transition-state theory on HSE06-D3(BJ)//r²SCAN+rVV10 predicts that the reaction O-[C4H12NSi]* + Hf(NEtMe)4 → O-Hf(NEtMe)3* + [C4H12NSi]NEtMe (Hf(NEtMe)4 = tetrakis(ethylmethylamido)hafnium) at a full inhibitor layer of bis(dimethylamino)dimethylsilane (bound by SiMe2(NMe2)2 + H* → SiC4H12N* + C2H7N; 2.1 per nm²) on a-SiO₂ with a surface OH coverage of 4.1 per nm² (1.45 nm² slab cell, gas phase at 10 Pa) (remark: not checked against measurements; an unconfirmed saddle; one patch of a glass that a learned potential made; the slab has a lower form; with estimated vibrations) has a log10 of the first-order rate constant for reaction of the adsorbed species, in s⁻¹, at 250 °C of -15.9.